Calculated properties

SrBi3Fe3TiO12 (R3) by HSE06 hybrid DFT => heat of formation -1.85 eV/atom
HgZn3S3Te (R3m), +1.6% biaxial strain in the (0001) plane by PET-MAD-S 1.6 (machine-learned potential) => mean atomic volume 23.5 Å3/atom
Sr3Y2MoO9 (P-3m1) by HSE06 hybrid DFT => calculated minimum vertical band gap 3.277 eV
ordered Hf0.75Zr0.25S2 (R-3m), +3.6% uniaxial strain along [1-100] by r²SCAN+D3(BJ) => CBM effective mass 0.49 m0